Simulation summary

Ca2MnTiO6 in P21/c by r2SCAN → volume 10.7 Å³ per atom
WNiP (tungsten nickel phosphide) in P$\bar{6}$2m by LDA → volume 11.8 Å³ per atom
Hf2TaC3 in P-3m1 by r2SCAN → volume 12.0 Å³ per atom
SrPbHfGeO$_{6}$ in F$\bar{4}$3m by r2SCAN → volume 12.4 Å³ per atom
MnFe$_{3}$Si$_{2}$ (manganese iron silicide) in P$\bar{3}$m1 by r2SCAN → volume 10.6 Å³ per atom
Cu2Si2O5 in C2 by r2SCAN → volume 15.9 Å³ per atom
ScZr$_{2}$NbN$_{4}$ (scandium zirconium niobium nitride) in P6$_{3}$/mmc by r2SCAN → volume 11.5 Å³ per atom
Mg9PdSi10P20 in P1 by r2SCAN → volume 20.8 Å³ per atom